| formula | symmetry | case | theory | remark | result |
|---|---|---|---|---|---|
| amorphous multicomponent oxide with In, Ga and Zn cations in a mole ratio of 10:1:1 | - | O atom (of a hydroxyl; neighbours In at 2.10 Å (which has 6 O), In at 2.20 Å (6 O), In at 2.27 Å (6 O); H at 1.037 Å; 1.04 Å from the defect) at interstitial H (charge +1; as a hydroxyl; nearest metals In at 2.5 Å, In at 2.6 Å, In at 2.8 Å, In at 2.9 Å and In at 2.9 Å) | r2SCAN with half a core hole | such values missed their lab check; a learned potential made the glass; the structure isn't a minimum in HSE06; includes a lasting rearrangement of the glass | change in oxygen K-edge X-ray absorption onset energy from that of the same atom without the defect 1.17 eV; centre-of-gravity shift of the O K-edge absorption spectrum with respect to the same atom in the defect-free cell 1.17 eV |
| Br/Mo5Si3(110) adlayer system with atomic Br on the Si termination | - | 1.01 nm² surface supercell | rev-vdW-DF2 | - | work function at an adsorbate density of 8.0 nm⁻² 5.29 eV; average QTAIM (Bader) charge per adsorbate at 8.0 nm⁻² -0.50 e; work function at an adsorbate density of 9.0 nm⁻² 5.21 eV; average QTAIM (Bader) charge per adsorbate at 9.0 nm⁻² -0.47 e |
| SiMe3(NHSiMe3) adsorbed on hydroxylated anatase TiO2(001), with 4.7 terminal OH per nm² | - | 0.78 intact molecules per nm² | r2SCAN+rVV10 | not checked against measurements; the real surface's reconstruction is left out | adsorption energy, negative when adsorption is favourable -1.00 eV |
| non-crystalline In-Zn oxide of metal composition In:Zn = 1:5 | - | Zn atom (bonded to 4 O; 3.75 Å from the defect) at interstitial H (charge -1; as H on metal; nearest metals Zn at 1.6 Å, In at 2.1 Å, Zn at 2.6 Å, Zn at 3.2 Å and Zn at 3.2 Å) | HSE06 on r2SCAN geometries | such values missed their lab check; a learned potential made the glass; usually not the lowest form at this charge | zinc-67 quadrupolar coupling C_Q 25.8 MHz |
| β-Ga2O3 | - | H at an interstitial site neighboring a substitutional C impurity at the O site (H_{i}–C_{O}), charge +1, at a 3-fold site of O, C1 symmetry, atom: the defect's C, with 1 O and 3 Ga as neighbours | r2SCAN meta-GGA | - | single-atom spring constant k_max along the stiffest direction with all other atoms clamped 28.1 eV/Å²; second-largest eigenvalue of the single-atom Hessian (all other atoms frozen) 23.8 eV/Å²; lowest eigenvalue of the single-atom Hessian (all other atoms frozen) 14.7 eV/Å² |
| hydroxylated alpha-Al2O3 (0001) surface with 15.3 bridging OH groups per square nanometre | - | reaction O-H* + HfI4 → O-HfI3* + HI (first ligand exchange), surface cell area 1.37 nm² | rev-vdW-DF2//r2SCAN+rVV10 | r2SCAN+rVV10 missed its lab check on barriers; a lower path may exist; a more strongly bound state lies off this path | Ea from the adsorbed state 1.05 eV |
| amorphous In-Ga-Zn oxide (In:Ga:Zn = 2:1:1) | - | In atom (bonded to 6 O at 2.06 to 2.53 Å), defect-free, quenched sample 6 | r2SCAN with semicore states | such values missed their lab check, which had only other elements; a learned potential made the glass | C_Q(¹¹⁵In) -295 MHz |
| (110) face of silicon in which every outermost atom carries one hydrogen atom | - | reaction PH3 → PH2* + H* (opening one of the surface's Si-Si bonds), lateral cell area 1.25 nm², under 10 Pa of gas | transition-state theory on ωB97M-V//r2SCAN+rVV10 | r2SCAN+rVV10 missed its lab check on sticking probabilities; the product can fall back, so it assumes a further step that takes 1 s | log10 of the site-normalized net reaction rate in s⁻¹ at 150 °C, with competing channels neglected -21.5; log10 of the site-normalized net reaction rate in s⁻¹ at 250 °C, with competing channels neglected -17.0; log10 of the site-normalized net reaction rate in s⁻¹ at 350 °C, with competing channels neglected -14.0; log10 of the site-normalized net reaction rate in s⁻¹ at 450 °C, with competing channels neglected -12.7 |
| Sn3Sr5 | I4/mcm | r2SCAN-optimized geometry | LAK + Boltzmann transport with a constant mean free path | the same calculation in r2SCAN missed its lab check; the structure isn't fully relaxed; its Fermi surface is small, so slight doping could change this greatly | apparent charge-carrier density from the modulus of the mean Hall constant at 295 K 0.0607 ×10²² cm⁻³; Hall mobility per nanometre of carrier mean free path (T = 295 K) 2.97 cm²/Vs |
| aluminum and tantalum co-doped tetragonal-phase Hf0.5Zr0.5O2 (P42/nmc), at 6.25% and 6.25% of cation sites, respectively | - | Hf14Zr14Al2Ta2O64 SQS supercell, one configuration, matched to the polar phase's (001) plane at -2% biaxial strain, own lowest-energy orientation | DFT (PBEsol) | the same calculation in r2SCAN+rVV10 missed its lab check; the tetragonal cell is distorted, and is tetragonal only on average | one third of the trace of the static dielectric tensor at fixed strain 28.7; static relative permittivity perpendicular to the film (constant strain, fourfold axis normal to the film) 18.4; lowest eigenvalue of the clamped static dielectric tensor 18.4; intermediate principal static κ at fixed strain 29.7; highest principal static relative permittivity at constant strain 38.0 |
| Ag3BO3 | R32 | r2SCAN-optimized geometry | HSE06 + Boltzmann transport with a constant mean free path | the same calculation in r2SCAN missed its lab check; its Fermi surface is small, so slight doping could change this greatly; the lattice has imaginary phonons at 295 K in one or more functionals | apparent charge-carrier density from the modulus of the mean Hall constant at 295 K 0.00499 ×10²² cm⁻³; Hall mobility per nanometre of carrier mean free path (T = 295 K) 10.3 cm²/Vs |
| tetragonal HfO2 | - | Pd at an interstitial site (Pd_{i}) | r2SCAN meta-GGA | this charge state isn't settled | distance between Pd and its nearest neighbor O in the +4 charge state 1.97 Å; distance between Pd and its nearest neighbor O in the +2 charge state 1.97 Å; distance between Pd and its nearest neighbor O in the +1 charge state 2.12 Å; distance between Pd and its nearest neighbor O in the 0 charge state 2.13 Å; distance between Pd and its nearest neighbor O in the -1 charge state 2.17 Å |
| gas-phase reaction V(OEt)4 → VH(OEt)3 + MeCHO | - | - | transition-state theory on ωB97M(2)//PBE0-D3(BJ) | not checked against measurements; the saddle lies below the separated products | log10 k∞ (s⁻¹) at 200 °C -9.0; log10 k∞ (s⁻¹) at 300 °C -5.1; log10 k∞ (s⁻¹) at 400 °C -2.3 |
| amorphous In-Ga-Zn oxide (In:Ga:Zn = 1:3:6) | - | Zn atom (neighbours O at 1.84, 1.90 and 1.98 Å; nearest metal Ga at 2.68 Å; 2.21 Å from the defect) at an O vacancy (charge +1; the missing O was bonded to 2 Ga and 2 Zn; nearest metals Ga at 1.8 Å, Zn at 2.2 Å, Zn at 2.4 Å, Ga at 3.0 Å and Zn at 3.1 Å) | LAK on r2SCAN geometries | not checked against measurements; a learned potential made the glass; it may ionize in a larger cell; the isotropic part lacks core polarization; this form is never the stable one in HSE06 | isotropic ⁶⁷Zn hyperfine coupling constant 12.1 MHz; principal value of A(⁶⁷Zn) with the smallest magnitude 5.9 MHz; ⁶⁷Zn HFC tensor principal value of intermediate magnitude 8.0 MHz; largest-magnitude principal value of the ⁶⁷Zn hyperfine tensor 22.4 MHz |
| amorphous SiO2 with 4.1×10¹⁴ OH/cm² | - | reaction O-[C8H11O2Si]* + HfCp(NMe2)3 → O-Hf(C5H5)(NMe2)2* + [C8H11O2Si]NMe2 (HfCp(NMe2)3 = (cyclopentadienyl)tris(dimethylamido)hafnium) at a full inhibitor layer of trimethoxy(phenyl)silane (bound by SiPh(OMe)3 + H* → SiC8H11O2* + CH4O; 2.1 per nm²), lateral cell area 1.45 nm², under 10 Pa of gas | transition-state theory on ωB97M-V//r2SCAN+rVV10 | not checked against measurements; one patch of a glass that a learned potential made; the slab has a lower form; with estimated vibrations | log10 k_fwd (k_fwd in s⁻¹, adsorbed reactant) at 250 °C -13.9 |
| W in place of one Si atom 5.4 Å below the Sc-terminated ScSi(010) surface | - | axes c < a < b | BEEF-vdW on rescaled rev-vdW-DF2 geometries | the same calculation in rev-vdW-DF2 missed its lab check on pure metals; run without spin, though it may be magnetic | E_sub (W replacing Si, solid W and Si as references) 3.74 eV |
| Si dangling bond with two Si and one O back bonds near the Si(001)/Al2O3 interface | - | 0.6 Å into the Si from interface 1, the upper (001) face of Si against Al2O3, total charge +1, reaction: Si-H + H in a bond of the channel → bare Si + H2 | r2SCAN meta-GGA | one path at one site in one model; an end point may not be fully relaxed; more than one step, with one saddle converged; the same calculation in HSE06 missed its lab check | activation barrier in the forward direction 0.87 eV |
| crystalline LaF3 | P-3c1 | etch reaction LaF3(s) + HCl(g) → LaF2Cl(g) + HF(g) | HSE06-D3(BJ)//r2SCAN+rVV10 | only r2SCAN+rVV10 has a lab check's verdict | ΔE_rxn per atom removed (overall reaction) 4.34 eV |
| gas-phase dissociative ionization e⁻ + SnMe3(NC4H8) → SnMe3 + NC4H8⁺ (rearranged) + 2 e⁻ | - | ligand: pyrrolidino | ωB97M-V//ωB97X-D3(BJ) | not checked against measurements | Eth (thermochemical, 0 K) 7.88 eV |
| an O vacancy with added 2 H near the interface of amorphous Al2O3 on bixbyite In2O3(001) | - | 0.0 Å into the bixbyite In2O3 from interface 1 | r2SCAN meta-GGA | one site in one model; one charge is only metastable; the same calculation in HSE06 missed its lab check | (+2/0) charge-transition level measured from the valence-band top of bixbyite In2O3 2.25 eV |
| Be-doped rock-salt MgO (2 Be replacing Mg in 16 formula units) | - | lowest arrangement found, stress-free, space group Cc, pseudocubic axes a ≤ b ≤ c, single domain at 0 K and fixed strain | DFT-LDA | the same calculation in r2SCAN+rVV10 missed its lab check; r2SCAN+rVV10 misses the rise in permittivity seen in real (Be,Mg)O films | lowest principal static k-value 9.24; middle eigenvalue of ε_static 9.91; largest principal static dielectric constant 10.1 |
| non-crystalline InGaZnO4 formed by cooling at 270 kelvin per picosecond | - | In atom (bonded to 5 O; 3.78 Å from the defect) at interstitial H (charge -1; as H on metal; nearest metals In at 1.7 Å, Zn at 3.0 Å, Ga at 3.2 Å, Zn at 3.4 Å and Zn at 3.5 Å) | r2SCAN meta-GGA | such values missed their lab check, which had only other elements; a learned potential made the glass; usually not the lowest form at this charge | C_Q(¹¹⁵In) -232 MHz; asymmetry parameter of the nuclear quadrupole interaction 0.57 |
| surface reaction AlBrCl3_ads → AlBrCl2_ads + Cl_ads on Al3Sc(111), Al/Sc termination | - | - | optB88-vdW//rev-vdW-DF2 | the same calculation in rev-vdW-DF2 missed its lab check | transition-state energy relative to the adsorbed reactant 0.33 eV |
| unimolecular gas-phase decomposition of RuCl2(CO) to RuCl2 + CO | - | - | r2SCAN-D4//ωB97X-D3(BJ) | not checked against measurements | bond dissociation energy D_0 1.70 eV |